First-principles data

formula & space group & system & method & remark & result \\
\hline
Pt-Cu compound Pt3Cu7 & P-1 & V_Pt^0 (next to 10 Cu and 2 Pt), 30-atom cell, Pt-rich & r²SCAN & - & ΔEf 1.62 eV \\
Ge2Si7Sn3 & Cm & - & PBEsol & - & density of electronic states g(E) within roughly 0.4 eV on either side of the Fermi level 0.136 states/eV per atom \\
GdAgCu4 & F-43m & Mn substituting for Cu, 1 in 16 & PBEsol & - & density of electronic states g(E) within roughly 0.4 eV on either side of the Fermi level 0.509 states/eV per atom; spin polarisation near the Fermi level -12.25 %; net μ_spin per cell 31.95 μ_B; highest spin magnetic moment among all atomic sites 6.997 μ_B \\
ClLi4N & C2/m & Co_Li (6-fold site), under -1.5% of biaxial strain in the (10-10) plane (on the ordered crystal's own axes), 1 in 16 & PBEsol & - & unit-cell parameter a 6.226 angstrom; b-axis length 3.558 angstrom; unit cell dimension c 6.769 angstrom; average distance from the dopant site to its 6 nearest neighbors 2.113 angstrom; change in cell volume per atom -1.196 % \\
CaPtGa & P-6m2 & (11-20) surface, 8.6 Å film & PBEsol & - & electron work function 3.77 eV \\
Fe-Co-Ni compound Fe2Co2Ni & R3m & - & HSE06 & - & magnetization M 2.13 Bohr magnetons per atom \\
calcium magnesium platinum silicide Ca2MgPt4Si3 & P-4m2 & - & PBEsol & - & density of electronic states g(E) within roughly 0.4 eV on either side of the Fermi level 0.515 states/eV per atom \\
lanthanum cobalt copper oxide La2CoCuO6 & R-3 & - & HSE06 & - & density of electronic states g(E) within roughly 0.4 eV on either side of the Fermi level 0.001 states/eV per atom; highest spin magnetic moment among all atomic sites 1.016 μ_B \\
Ca-Zn compound CaZn & Cmcm & V_Zn^0, 24-atom cell, Ca-rich & PBEsol & - & ΔEf 0.33 eV \\
manganese zirconium sulfide MnZrS3 & P2_1/m & (100) face, 13.9 Å film & PBEsol+SOC & - & density of electronic states g(E) within roughly 0.2 eV on either side of the Fermi level 0.362 states/eV per atom; highest spin magnetic moment among all atomic sites 4.177 μ_B; largest single-atom μ_orb (magnitude) 0.007 μ_B \\
scandium gallium oxide Sc6Ga2O & Fm-3m & - & r²SCAN & - & theoretical Eg 0.00 eV \\
chalcopyrite CdGeP2 & - & Au_Ge, 1 in 10 & HSE06 & doubtful: it includes the strain energy of another functional's geometry & substitutional energy 2.80 eV \\
La-Pd-Ni compound La4PdNi & P4/mcc & V_La^0, 24-atom cell & HSE06 & - & density of electronic states g(E) within roughly 0.4 eV on either side of the Fermi level 0.892 states/eV per atom \\
La-Au-In-Ga compound LaAuInGa2 & - & (100) thin film, about 9 Å thick ({100} on the underlying tetragonal axes) & PBEsol & - & density of electronic states g(E) within roughly 0.2 eV on either side of the Fermi level 0.639 states/eV per atom \\
sodium platinum silicide Na3Pt10Si5 & R32 & Ag_Pt (site 1 of 3), 1 in 20 & r²SCAN & - & density of electronic states g(E) within roughly 0.4 eV on either side of the Fermi level 0.285 states/eV per atom \\
copper titanium oxide CuTiO3 & P-1 & - & PBEsol+DMFT & - & largest long-lived d-shell local moment in the paramagnetic state 0.852 μ_B; maximum instantaneous local moment of a d shell 0.945 μ_B \\
cadmium mercury zinc selenide CdHg2Zn3Se6 & Pmm2 & V_Hg^0 (site 2 of 2), 24-atom cell, from the pure elements & HSE06 & doubtful: it includes the strain energy of another functional's geometry & ΔEf 3.20 eV \\
strontium indium gold nitride Sr4InAu3N4 & I4mm & - & SevenNet-0 (machine-learned potential) & - & ω_max(Γ) of the simulation cell 520.4 cm-1 \\
hafnium niobium nitride HfNbN2 & Pbcm & V_N^0 (next to 4 Hf and 2 Nb), 32-atom cell & HSE06 & - & density of electronic states g(E) within roughly 0.4 eV on either side of the Fermi level 0.243 states/eV per atom \\
La2PdNi3As4 & P-4m2 & neutral As-on-Ni antisite (4-fold site), 30-atom cell & HSE06 & - & density of electronic states g(E) within roughly 0.4 eV on either side of the Fermi level 0.290 states/eV per atom \\
Zr-V-Mn compound ZrV6Mn2 & C2/m & - & HSE06 & - & density of electronic states g(E) within roughly 0.4 eV on either side of the Fermi level 0.733 states/eV per atom \\
palladium silicide Pd2Si & P4/nmm & Pd_Si^0, 24-atom cell, Si-rich & r²SCAN & - & ΔEf 3.50 eV \\
Br5ClRb2Zr & I4mm & - & r²SCAN & - & enthalpy of mixing ΔH_mix from the Fm-3m end members Rb2ZrBr6 and Rb2ZrCl6 1.896 meV per atom \\
S7SeZr4 & P3m1 & Ta_Zr (site 2 of 4), 1 in 12 & r²SCAN+D3(BJ) & - & unit-cell parameter a 3.656 angstrom; unit cell dimension c 23.55 angstrom; average distance from the dopant site to its 6 nearest neighbors 2.539 angstrom; change in cell volume per atom -1.432 % \\
yttrium scandium indium nitride YScInN3 & Pmmn & (010) face, 9.4 Å film & HISS & - & theoretical minimum direct band gap 3.135 eV \\
yttrium iridium phosphide YIr2P2 & - & (100) thin film, about 8 Å thick (on the ordered crystal's own axes), with Co for the outermost Ir & PBEsol & - & electron work function 4.21 eV \\
Bi4Fe8O17S & Pm & - & r²SCAN+rVV10 & not the ground state & highest spin magnetic moment among all atomic sites 4.071 μ_B \\
barium thorium antimonide BaThSb2 & R-3m & - & r²SCAN & - & me* 0.23 m_e \\
Au-In-Sn compound Au4In5Sn3 & Fmm2 & V_In^0 (site 1 of 3), 24-atom cell, from the pure elements & TPSS & doubtful: it includes the strain energy of another functional's geometry & ΔEf 0.73 eV \\
tantalum molybdenum sulfide TaMo4S10 & Cm & V_S^0 (site 6 of 10), 30-atom cell & GFN1-xTB (tight binding) & - & density of electronic states g(E) within roughly 0.4 eV on either side of the Fermi level 0.397 states/eV per atom \\
zirconium aluminum sulfide Zr3AlS & Cmcm & Al_i^0, 30-atom cell & HSE06 & - & density of electronic states g(E) within roughly 0.4 eV on either side of the Fermi level 0.439 states/eV per atom \\
FH2K3 & I4/mmm & - & B1WC & - & theoretical largest eigenvalue gap in the neighborhood of the Fermi level 5.070 eV; theoretical energy of the lowest unoccupied state relative to the highest occupied state 5.070 eV \\